First-principles data

OFR2 gives Al_Co (site 6 of 7) in Co7Ni5Pd2 (P3m1) (14.3% Al doping) an electronic density of states near the Fermi level (within about 0.4 eV) of 1.192 states/eV per atom, a DOS spin polarization near E_F of -60.52 %, a M_tot per cell of 12.72 Bohr magnetons and a largest local magnetic moment (spin contribution) of 1.708 Bohr magnetons. GGA-PBEsol predicts that Ni8Ti (I4/mmm) has a net spin moment of 0.2 μB/atom. PET-MAD-S 1.6 (machine-learned potential) gives the (11-20) surface of LiO (P-6m2) (9.3 Å film) a surface energy γ of 1.0 J m-2. GGA-PBEsol predicts that the (10-10) surface of AgAlGa3 (P63mc) (d_slab = 5.1 Å) has an average nearest-neighbour interatomic distance of 2.640 Å, an extent of the slab's atomic coordinates along the surface normal of 5.861 Å and a shortest interatomic contact of 2.550 Å.